Computed values

CeCoGe (P4/nmm, No. 129) by r2SCAN => G 30.5 GPa, modulus of elasticity in tension 80.0 GPa, Poisson ratio 0.31, D_calc 7.68 g/cc, bulk modulus (K) 70.4 GPa, A^U 2.6
AlInSr (C2/m, No. 12) by r2SCAN => G 29.6 GPa, modulus of elasticity in tension 72.5 GPa, Poisson ratio 0.22, D_calc 4.63 g/cc, bulk modulus (K) 43.5 GPa, A^U 0.27
CoHfP (Pnma, No. 62) by r2SCAN => G 131 GPa, modulus of elasticity in tension 329 GPa, Poisson ratio 0.25, D_calc 11.1 g/cc, bulk modulus (K) 220 GPa, A^U 0.11
Se6Sn3Te (P2_1/m, No. 11) by r2SCAN+rVV10 => G 12.6 GPa, modulus of elasticity in tension 33.0 GPa, Poisson ratio 0.30, D_calc 5.69 g/cc, bulk modulus (K) 26.4 GPa, A^U 2.0
Hf3ORh (Cmcm, No. 63) by r2SCAN => G 85.5 GPa, modulus of elasticity in tension 222 GPa, Poisson ratio 0.30, D_calc 13.4 g/cc, bulk modulus (K) 181 GPa, A^U 0.21
AgFLaP (P4/nmm, No. 129) by r2SCAN => G 51.3 GPa, modulus of elasticity in tension 131 GPa, Poisson ratio 0.28, D_calc 6.74 g/cc, bulk modulus (K) 98.4 GPa, A^U 0.21
hexagonal delafossite copper scandium oxide by r2SCAN => G 49.2 GPa, modulus of elasticity in tension 133 GPa, Poisson ratio 0.35, D_calc 4.59 g/cc, bulk modulus (K) 143 GPa, A^U 3.2
HfN6Sc3Zr2 (C2/m, No. 12) by r2SCAN => G 177 GPa, modulus of elasticity in tension 426 GPa, Poisson ratio 0.20, D_calc 6.90 g/cc, bulk modulus (K) 239 GPa, A^U 0.02